DFT results

Task: estimate the HSE result for In2Ga3AlAs6 (C222) (-1.5% biaxial strain in the (001) plane).
Answer: volume 24.2 Å³ per atom

Task: estimate the TPSS result for Sb4SSe5 (C2/m) (-3.6% biaxial strain in the (001) plane, other dimensions held).
Answer: theoretical band gap 0.00 eV

Task: estimate the HSE result for orthorhombic strontium scandate (#40).
Answer: mass density 3.298 g/cm^3, mean nearest-neighbor separation 2.037 Å, length of lattice vector a 8.835 Å, b lattice parameter 9.565 Å, lattice constant c 5.756 Å and average nearest-neighbor distance at the 4-coordinate Sc site 1.976 Å
Experiment gives SrSc2O4 (Pnma) a density of 4.59 g/cm³.

Q: What does MACE-MPA-0 (machine-learned potential) give for rhombohedral Pb5Au2 (#166)?
A: The modulus of rigidity (Hill average) is 7.72 GPa, the Young's modulus (Voigt–Reuss–Hill average) is 21.84 GPa, the stiffness matrix element C11 is 53.67 GPa, the stiffness matrix element C12 is 37.09 GPa, the stiffness matrix element C13 is 38.49 GPa and the stiffness matrix element C33 is 45.76 GPa.

Task: estimate the GGA-PBEsol result for Sn4GeTe5 (R-3m).
Answer: modulus of rigidity (Hill average) 31.93 GPa, Young's modulus (Voigt–Reuss–Hill average) 78.59 GPa, stiffness matrix element C11 88.87 GPa, stiffness matrix element C12 18.65 GPa, stiffness matrix element C13 37.36 GPa and stiffness matrix element C33 72.93 GPa

Task: estimate the LAK result for orthorhombic Ga2Sc (#63).
Answer: N(E) within ~0.2 eV of EF 0.516 states/eV per atom

Task: estimate the r²SCAN result for tetragonal TiCa2S2Se2 (#139) (on the lattice of Ca2HfS2Se2).
Answer: N(E) within ~0.2 eV of EF 0.153 states/eV per atom

Task: estimate the PET-OMat-S (machine-learned potential) result for monoclinic ZrWSiGe3 (#5) (remark: without LO-TO splitting).
Answer: top zone-centre optical mode 302 cm⁻¹

Task: estimate the PET-OMat-S (machine-learned potential) result for zincblende SiGe (#216).
Answer: volume 22.0 Å³ per atom

Task: estimate the r²SCAN result for Ti3C2Si MAX phase (+0.75% shear strain between [11-20] and [0001]).
Answer: mean nearest-neighbor separation 2.201 Å, minimum first-shell distance around C 2.085 Å and d_max from C to its first coordination shell 2.191 Å

Q: What does GGA-PBEsol give for Pb3WO6 (Fm-3m) (at 3 GPa)?
A: The volume is 15.4 Å³ per atom.

Q: What does PBEsol+DMFT give for trigonal Ni6PdGe4 (#156)?
A: The largest long-lived d-shell local moment in the paramagnetic state is 0.151 μB, the highest instantaneous on-site magnetic moment of the d electrons is 1.014 μB and the quasiparticle mass enhancement factor m*/mb is 1.402.

Q: What does MACE-MPA-0 (machine-learned potential) give for rhombohedral PbIr3Ca2 (#166)?
A: The K0 is 115 GPa.

Task: estimate the GGA-PBEsol result for orthorhombic Zn4SSe3 (#31).
Answer: formation enthalpy -0.70 eV per atom

Task: estimate the AM05+SOC result for hexagonal Al3NiPt2Hf3 (#189) (+1.6% uniaxial strain along [0001]).
Answer: N(E) within ~0.2 eV of EF 0.356 states/eV per atom

Q: What does MACE-MPA-0 (machine-learned potential) give for orthorhombic Fe3Re5 (#65) (remark: without LO-TO splitting)?
A: The top zone-centre optical mode is 202 cm⁻¹.

Q: What does HISS give for rhombohedral MoNbS4 (#160) (+3% shear strain between [11-20] and [1-100])?
A: The N(E) within ~0.2 eV of EF is 0.355 states/eV per atom.

Task: estimate the GGA-PBEsol result for tetragonal PbRuLa (#129).
Answer: K0 69 GPa

Task: estimate the GGA-PBEsol result for trigonal Al3GaSbAs3 (#156).
Answer: formation enthalpy -0.29 eV per atom

Task: estimate the vdW-DF2 result for orthorhombic MgNa2Cl2Br2 (#65).
Answer: volume 26.5 Å³ per atom

Q: What does LDA give for tetragonal Zn3Mn2Hf (#123) (on the lattice of HfTi2Zn3)?
A: The net magnetization is 1.01 Bohr magnetons per atom.

Q: What does SCAN give for SiH4 (C2/c) (at 8 GPa)?
A: The threshold energy for strong absorption (10 per micrometer) is 6.226 eV, the optical reflectivity at a wavelength of 589 nm is 10.90 %, the real refractive index (589 nm) is 1.986, the optical extinction coefficient at a wavelength of 589 nm is 0.000, the real refractive index (193 nm) is 2.986 and the optical extinction coefficient at a wavelength of 193 nm is 0.228.

Q: What does LDA give for cubic CuAu (#221)?
A: The N(E) within ~0.2 eV of EF is 0.306 states/eV per atom and the ⟨vF⟩ is 10.79 10⁵ m/s.

Q: What does r2SCAN+D3(BJ) give for triclinic C16H24Cl2N2O4 (#2) (+2% biaxial strain in the (001) plane)?
A: The E_strain is 0.446 meV atom⁻¹ and the mean biaxial stress (tension positive) is 0.417 GPa.